Relaxed structures from a DFT study of interstitial F at the coincidence interface of Pnma NiSi(010) with Ta-terminated WC-type TaN(0001)

They can include metastable forms and reference structures, such as a clean host or a free molecule. Learned potentials proposed many of the starting structures, and made any amorphous part.

A slab (FN57Ni72Si72Ta76), relaxed in r2SCAN with the first 58 atoms held:
278
Lattice="5.1101 5.5699 0 -15.3303 11.1397 0 0 0 34.4" pbc="T T F"
N -0.074 0.085 13.691
N -1.903 2.437 13.698
N 1.021 2.714 13.693
N -3.801 4.75 13.738
N -0.84 5.051 13.725
N 2.139 5.364 13.677
N 0.242 7.666 13.691
N -10.554 9.184 13.733
N -7.588 9.476 13.725
N -4.634 9.766 13.745
N -12.416 11.509 13.699
N -9.488 11.824 13.68
N -6.497 12.125 13.7
N -11.359 14.149 13.678
N -8.415 14.457 13.674
N -8.675 6.841 13.757
N -5.695 7.109 13.754
N -2.747 7.384 13.77
N -1.7 10.045 13.775
Ta 0.819 4.392 15.137
Ta 1.862 7.042 15.098
Ta -7.904 11.197 15.1
Ta -12.706 13.131 15.128
Ta -9.766 13.466 15.105
Ta -6.839 13.784 15.136
Ta -0.34 1.745 15.156
Ta -2.147 4.115 15.248
Ta 3.726 4.629 15.182
Ta -7.13 6.185 15.24
Ta -4.139 6.348 15.224
Ta -1.116 6.737 15.195
Ta -8.928 8.512 15.241
Ta -5.986 8.781 15.188
Ta -3.072 9.076 15.245
Ta -0.087 9.301 15.15
Ta -13.846 10.562 15.159
Ta -10.824 10.837 15.226
Ta -4.951 11.445 15.183
Si 2.403 5.701 17.246
Ni -6.505 12.171 17.19
Ni 1.123 1.718 17.268
Si -0.159 3.743 17.339
Ni 0.737 7.537 17.307
Si -10.601 8.76 17.346
Si -7.922 10.109 17.319
Si -12.514 11.301 17.301
Si -9.82 14.911 17.269
Ni -1.857 2.303 17.388
Si -2.525 5.937 17.367
Si -5.017 9.732 17.426
Si -2.6 10.581 17.409
Ni -8.991 12.522 17.361
Ni -11.563 13.456 17.361
Si -5.064 4.278 17.529
Ni -9.11 6.964 17.486
Ni -4.237 7.472 17.526
Ni -6.747 7.99 17.485
Ni -1.676 8.162 17.463
Ta -0.317 1.745 6.504
Ta -5.16 3.797 6.535
Ta -2.203 4.093 6.522
Ta 0.757 4.385 6.508
Ta 3.72 4.674 6.5
Ta -7.036 6.136 6.544
Ta -4.082 6.434 6.542
Ta -1.127 6.73 6.529
Ta 1.832 7.024 6.513
Ta -8.913 8.476 6.529
Ta -5.958 8.771 6.54
Ta -3.004 9.069 6.544
Ta -13.758 10.533 6.501
Ta -10.796 10.822 6.51
Ta -7.837 11.113 6.519
Ta -4.88 11.408 6.535
Ta -12.685 13.173 6.5
Ta -9.722 13.462 6.502
Ta -6.761 13.753 6.514
N -0.048 0.083 7.969
N -1.935 2.432 7.981
N 1.026 2.723 7.971
N -3.819 4.775 8.005
N -0.861 5.069 7.99
N 2.1 5.362 7.974
N -8.652 6.82 8.007
N -5.698 7.114 8.014
N -2.743 7.412 8.011
N 0.214 7.707 7.996
N -10.532 9.165 7.986
N -7.575 9.456 7.999
N -4.619 9.752 8.011
N -1.666 10.049 8.014
N -12.418 11.513 7.971
N -9.458 11.803 7.977
N -6.498 12.096 7.99
N -11.344 14.153 7.967
N -8.382 14.444 7.972
Ta -0.329 1.746 9.38
Ta -5.173 3.797 9.415
Ta -2.214 4.091 9.402
Ta 0.746 4.385 9.385
Ta 3.705 4.677 9.376
Ta -7.054 6.139 9.427
Ta -4.097 6.434 9.424
Ta -1.139 6.729 9.409
Ta 1.821 7.023 9.388
Ta -8.934 8.484 9.41
Ta -5.976 8.777 9.421
Ta -3.021 9.071 9.427
Ta -13.776 10.539 9.378
Ta -10.817 10.83 9.388
Ta -7.858 11.123 9.395
Ta -4.899 11.416 9.414
Ta -12.701 13.177 9.376
Ta -9.742 13.469 9.377
Ta -6.782 13.762 9.39
N -0.055 0.083 10.825
N -1.933 2.433 10.835
N 1.021 2.723 10.825
N 2.099 5.359 10.825
N -10.544 9.173 10.845
N -12.426 11.514 10.828
N -9.472 11.806 10.831
N -6.507 12.104 10.843
N -11.352 14.155 10.82
N -8.392 14.45 10.824
N -3.821 4.771 10.867
N -0.863 5.066 10.851
N -8.66 6.827 10.871
N -5.705 7.114 10.878
N -2.748 7.409 10.877
N 0.211 7.704 10.851
N -7.586 9.46 10.856
N -4.627 9.754 10.873
N -1.673 10.048 10.881
Ta -0.326 1.747 12.269
Ta -5.168 3.787 12.303
Ta -2.205 4.087 12.304
Ta 0.754 4.381 12.273
Ta 3.706 4.676 12.267
Ta -7.055 6.138 12.331
Ta -4.094 6.426 12.326
Ta -1.135 6.72 12.303
Ta 1.833 7.02 12.264
Ta -8.935 8.492 12.311
Ta -5.978 8.777 12.313
Ta -3.019 9.066 12.332
Ta -13.778 10.54 12.27
Ta -10.822 10.831 12.289
Ta -7.862 11.127 12.272
Ta -4.901 11.421 12.305
Ta -12.703 13.176 12.261
Ta -9.748 13.473 12.254
Ta -6.784 13.772 12.279
Si -0.545 1.051 18.802
Ni 3.729 4.472 18.801
Si 2.02 2.973 18.875
Ni -14.126 10.654 18.91
Si -7.928 13.861 18.864
Si -3.3 3.03 19.009
Ni -1.587 4.531 19.005
Ni 0.967 5.107 18.954
Si -0.668 6.73 18.988
Ni -11.551 10.014 19.032
Si -10.633 12.146 18.975
Ni -4.058 5.282 19.211
Si -5.772 6.778 19.166
Si -8.229 8.355 19.191
Si -3.161 8.537 19.218
Ni -6.533 10.01 19.186
Si -5.618 12.196 19.243
Ni -1.456 10.085 19.284
Ni -8.996 10.615 19.264
Ni -3.975 10.694 19.328
Ni 1.032 1.652 20.544
Ni -1.579 2.322 20.514
Si 2.677 5.697 20.507
Ni -11.699 13.507 20.529
Si -10.005 15.002 20.549
Si 0.105 3.823 20.595
Si -12.576 11.313 20.612
Ni 0.98 7.244 20.672
Ni -9.125 12.822 20.682
Si -4.968 3.885 20.842
Si -2.41 5.781 20.771
Ni -1.546 7.943 20.816
Si -10.059 9.388 20.784
Ni -6.622 13.478 20.82
Si -7.484 5.751 20.938
Ni -9.187 7.227 20.933
Ni -4.112 7.267 20.888
Si -4.993 9.447 20.924
Si -7.451 11.275 20.857
Ni -6.649 7.925 20.957
Si -0.595 1.065 22.185
Si 1.998 2.921 22.197
Ni 3.668 4.449 22.192
Si -3.119 2.924 22.314
Ni -1.439 4.439 22.321
Ni 1.104 5.107 22.252
Ni -14.217 10.728 22.255
Si -10.801 12.265 22.279
Si -8.258 14.136 22.343
Si -0.564 6.635 22.401
Ni -11.672 10.066 22.366
Ni -9.126 10.728 22.401
Ni -3.984 5.128 22.485
Si -3.11 8.517 22.532
Si -5.69 12.216 22.535
Si -5.672 6.633 22.586
Si -8.238 8.537 22.576
Ni -6.545 10.036 22.616
Ni -1.428 10.023 22.573
Ni -3.991 10.703 22.587
Ni 1.015 1.672 23.884
Ni -1.511 2.311 23.888
Si 0.173 3.823 23.931
Si 2.697 5.64 23.909
Ni -11.79 13.529 23.924
Si -10.103 15.06 23.938
Ni 1.067 7.2 23.993
Si -12.603 11.349 23.993
Ni -9.232 12.885 23.982
Si -2.346 5.706 24.08
Ni -1.46 7.899 24.144
Si -10.13 9.497 24.087
Si -7.591 11.363 24.148
Ni -6.688 13.566 24.091
Si -4.89 3.852 24.188
Ni -4.024 7.216 24.193
Ni -9.225 7.266 24.212
Si -7.514 5.711 24.294
Ni -6.627 7.878 24.253
Si -4.919 9.399 24.252
Si -0.653 0.996 25.482
Si -2.942 2.846 25.607
Ni -1.326 4.442 25.617
Ni 3.6 4.398 25.591
Ni 1.148 5.008 25.587
Ni -14.213 10.757 25.555
Si 1.893 2.771 25.745
Ni -6.568 10.044 25.683
Ni -9.21 10.775 25.66
Si -10.733 12.479 25.668
Si -8.3 14.194 25.677
Si -0.418 6.585 25.764
Si -3.028 8.557 25.797
Si -8.335 8.677 25.797
Ni -11.728 10.192 25.789
Si -5.84 12.258 25.773
Ni -3.883 5.048 25.891
Si -5.587 6.576 25.903
Ni -1.303 10.004 25.929
Ni -4.067 10.747 25.913
Ni 1.401 7.034 27.222
Ni -6.719 7.997 27.185
Ni 0.68 1.379 27.283
Ni -3.976 7.27 27.318
Ni -9.372 7.371 27.281
Ni -1.375 7.799 27.334
Si -12.614 11.632 27.333
Ni -11.692 13.782 27.335
Si 0.031 3.629 27.409
Si -2.247 5.784 27.441
Si -10.167 9.461 27.444
Ni -6.872 13.563 27.379
Si -4.722 3.547 27.487
Si -7.562 6.002 27.459
Si -10.407 15.88 27.511
Si 2.277 4.803 27.614
Si -5.052 9.321 27.631
Ni -2.417 3.595 27.713
Ni -6.114 11.247 27.744
Si -1.53 1.477 27.843
Ni -10.352 11.654 27.766
Si -9.318 13.721 27.796
Ni -2.904 9.513 27.881
Si -8.133 11.725 28.506
F -8.209 11.535 30.101

A slab (FN57Ni72Si72Ta76), relaxed in r2SCAN with the first 58 atoms held:
278
Lattice="5.1101 5.5699 0 -15.3303 11.1397 0 0 0 34.4" pbc="T T F"
N -0.074 0.085 13.691
N -1.903 2.437 13.698
N 1.021 2.714 13.693
N -3.801 4.75 13.738
N -0.84 5.051 13.725
N 2.139 5.364 13.677
N 0.242 7.666 13.691
N -10.554 9.184 13.733
N -7.588 9.476 13.725
N -4.634 9.766 13.745
N -12.416 11.509 13.699
N -9.488 11.824 13.68
N -6.497 12.125 13.7
N -11.359 14.149 13.678
N -8.415 14.457 13.674
N -8.675 6.841 13.757
N -5.695 7.109 13.754
N -2.747 7.384 13.77
N -1.7 10.045 13.775
Ta 0.819 4.392 15.137
Ta 1.862 7.042 15.098
Ta -7.904 11.197 15.1
Ta -12.706 13.131 15.128
Ta -9.766 13.466 15.105
Ta -6.839 13.784 15.136
Ta -0.34 1.745 15.156
Ta -2.147 4.115 15.248
Ta 3.726 4.629 15.182
Ta -7.13 6.185 15.24
Ta -4.139 6.348 15.224
Ta -1.116 6.737 15.195
Ta -8.928 8.512 15.241
Ta -5.986 8.781 15.188
Ta -3.072 9.076 15.245
Ta -0.087 9.301 15.15
Ta -13.846 10.562 15.159
Ta -10.824 10.837 15.226
Ta -4.951 11.445 15.183
Si 2.403 5.701 17.246
Ni -6.505 12.171 17.19
Ni 1.123 1.718 17.268
Si -0.159 3.743 17.339
Ni 0.737 7.537 17.307
Si -10.601 8.76 17.346
Si -7.922 10.109 17.319
Si -12.514 11.301 17.301
Si -9.82 14.911 17.269
Ni -1.857 2.303 17.388
Si -2.525 5.937 17.367
Si -5.017 9.732 17.426
Si -2.6 10.581 17.409
Ni -8.991 12.522 17.361
Ni -11.563 13.456 17.361
Si -5.064 4.278 17.529
Ni -9.11 6.964 17.486
Ni -4.237 7.472 17.526
Ni -6.747 7.99 17.485
Ni -1.676 8.162 17.463
Ta -0.317 1.745 6.504
Ta -5.16 3.797 6.535
Ta -2.203 4.093 6.523
Ta 0.757 4.385 6.508
Ta 3.72 4.674 6.5
Ta -7.036 6.135 6.544
Ta -4.082 6.433 6.542
Ta -1.127 6.73 6.529
Ta 1.832 7.024 6.513
Ta -8.913 8.476 6.53
Ta -5.958 8.771 6.54
Ta -3.004 9.069 6.545
Ta -13.758 10.533 6.501
Ta -10.797 10.822 6.51
Ta -7.837 11.113 6.52
Ta -4.88 11.408 6.535
Ta -12.685 13.173 6.5
Ta -9.722 13.462 6.503
Ta -6.761 13.753 6.514
N -0.048 0.083 7.969
N -1.935 2.432 7.981
N 1.026 2.723 7.971
N -3.819 4.775 8.005
N -0.861 5.069 7.99
N 2.1 5.362 7.974
N -8.652 6.82 8.007
N -5.698 7.114 8.015
N -2.743 7.412 8.011
N 0.214 7.707 7.996
N -10.532 9.165 7.986
N -7.575 9.456 7.999
N -4.619 9.752 8.011
N -1.666 10.049 8.014
N -12.418 11.513 7.971
N -9.458 11.803 7.977
N -6.498 12.096 7.991
N -11.344 14.153 7.967
N -8.382 14.444 7.972
Ta -0.329 1.746 9.38
Ta -5.173 3.797 9.415
Ta -2.214 4.091 9.402
Ta 0.746 4.385 9.385
Ta 3.705 4.677 9.376
Ta -7.054 6.139 9.427
Ta -4.097 6.434 9.424
Ta -1.139 6.729 9.409
Ta 1.821 7.023 9.388
Ta -8.934 8.484 9.41
Ta -5.976 8.777 9.421
Ta -3.021 9.071 9.427
Ta -13.776 10.539 9.378
Ta -10.817 10.83 9.388
Ta -7.858 11.123 9.395
Ta -4.899 11.416 9.414
Ta -12.701 13.177 9.376
Ta -9.742 13.469 9.377
Ta -6.782 13.762 9.391
N -0.055 0.083 10.825
N -1.933 2.433 10.835
N 1.022 2.723 10.825
N 2.099 5.359 10.825
N -10.543 9.173 10.845
N -12.426 11.514 10.828
N -9.472 11.806 10.831
N -6.507 12.104 10.843
N -11.352 14.155 10.82
N -8.392 14.45 10.824
N -3.821 4.771 10.867
N -0.863 5.066 10.851
N -8.66 6.827 10.871
N -5.705 7.114 10.878
N -2.748 7.409 10.877
N 0.211 7.704 10.851
N -7.586 9.46 10.856
N -4.627 9.754 10.873
N -1.673 10.047 10.881
Ta -0.326 1.747 12.269
Ta -5.168 3.787 12.303
Ta -2.205 4.087 12.304
Ta 0.754 4.381 12.273
Ta 3.706 4.676 12.267
Ta -7.055 6.138 12.331
Ta -4.094 6.426 12.326
Ta -1.135 6.72 12.303
Ta 1.833 7.02 12.264
Ta -8.935 8.492 12.311
Ta -5.978 8.777 12.313
Ta -3.019 9.065 12.332
Ta -13.778 10.54 12.27
Ta -10.822 10.831 12.289
Ta -7.861 11.127 12.272
Ta -4.901 11.421 12.306
Ta -12.703 13.176 12.261
Ta -9.748 13.473 12.254
Ta -6.784 13.772 12.279
Si -0.546 1.052 18.803
Ni 3.73 4.472 18.804
Si 2.02 2.976 18.874
Ni -14.126 10.655 18.908
Si -7.917 13.852 18.859
Si -3.301 3.027 19.014
Ni -1.589 4.532 19.006
Ni 0.963 5.111 18.951
Si -0.671 6.733 18.993
Ni -11.551 10.011 19.028
Si -10.632 12.141 18.971
Ni -4.059 5.278 19.216
Si -5.77 6.774 19.165
Si -8.231 8.345 19.193
Si -3.161 8.525 19.225
Ni -6.532 9.997 19.185
Si -5.614 12.184 19.241
Ni -1.457 10.08 19.286
Ni -8.998 10.605 19.261
Ni -3.972 10.684 19.328
Ni 1.033 1.653 20.54
Ni -1.579 2.324 20.519
Si 2.675 5.702 20.502
Ni -11.696 13.502 20.525
Si -9.999 14.993 20.539
Si 0.104 3.825 20.593
Si -12.572 11.313 20.605
Ni 0.977 7.246 20.68
Ni -9.122 12.814 20.677
Si -4.973 3.885 20.85
Si -2.411 5.774 20.78
Ni -1.55 7.939 20.826
Si -10.058 9.373 20.778
Si -7.452 11.264 20.847
Ni -6.622 13.465 20.818
Si -7.486 5.738 20.948
Ni -9.187 7.211 20.939
Ni -4.113 7.26 20.904
Si -4.986 9.437 20.926
Ni -6.648 7.913 20.955
Si -0.588 1.061 22.182
Si 2.001 2.928 22.183
Ni 3.672 4.449 22.175
Ni 1.105 5.11 22.245
Ni -14.211 10.723 22.237
Si -3.117 2.925 22.319
Ni -1.435 4.436 22.333
Si -10.793 12.257 22.271
Si -8.255 14.13 22.34
Si -0.572 6.631 22.412
Ni -11.67 10.056 22.355
Ni -9.122 10.716 22.392
Ni -3.989 5.125 22.498
Si -5.699 12.194 22.532
Si -5.679 6.635 22.604
Si -8.235 8.526 22.572
Si -3.112 8.504 22.556
Ni -6.549 10.02 22.598
Ni -1.432 10.017 22.589
Ni -3.998 10.682 22.608
Ni 1.036 1.67 23.861
Ni -1.496 2.305 23.89
Si 0.196 3.823 23.932
Si 2.697 5.629 23.904
Ni -11.786 13.533 23.905
Si -10.103 15.063 23.921
Ni 1.07 7.187 23.982
Si -12.59 11.339 23.984
Ni -9.232 12.881 23.976
Si -2.348 5.699 24.096
Si -10.142 9.481 24.068
Si -7.584 11.349 24.147
Ni -6.69 13.541 24.096
Si -4.887 3.835 24.198
Ni -9.226 7.239 24.184
Ni -4.035 7.207 24.218
Ni -1.459 7.885 24.172
Si -7.515 5.687 24.314
Ni -6.641 7.88 24.29
Si -4.972 9.411 24.29
Si -0.622 0.99 25.45
Ni -14.197 10.758 25.531
Si -2.933 2.829 25.594
Ni -1.307 4.427 25.608
Ni 3.612 4.413 25.583
Ni 1.169 4.984 25.609
Si -10.755 12.452 25.639
Ni -9.202 10.766 25.671
Si -8.305 14.212 25.655
Si 1.907 2.737 25.773
Si -0.371 6.578 25.802
Si -3.047 8.558 25.8
Si -8.38 8.656 25.769
Ni -6.652 10.088 25.817
Ni -11.713 10.208 25.798
Si -5.8 12.26 25.792
Ni -3.878 5.009 25.913
Si -5.601 6.525 25.907
Ni -4.078 10.74 25.916
Ni -1.3 9.969 25.955
Ni 1.559 6.978 27.242
Ni -6.764 7.942 27.15
Ni 0.598 1.327 27.283
Ni -3.983 7.234 27.298
Ni -9.338 7.391 27.308
Ni -1.404 7.794 27.329
Si -12.622 11.69 27.332
Ni -6.891 13.571 27.315
Ni -11.6 13.805 27.312
Si 0.014 3.558 27.422
Si -2.233 5.762 27.426
Si -4.682 3.441 27.476
Si -7.578 5.958 27.511
Si -10.195 9.448 27.478
Si -10.387 15.869 27.518
Si 2.28 4.761 27.638
Si -5.102 9.259 27.579
Si -8.034 11.503 27.581
Ni -2.388 3.568 27.683
Ni -10.329 11.668 27.741
Ni -2.971 9.483 27.901
Ni -5.885 11.281 27.867
Si -9.255 13.709 27.871
Si -1.493 1.485 28.3
F -1.398 1.368 29.899
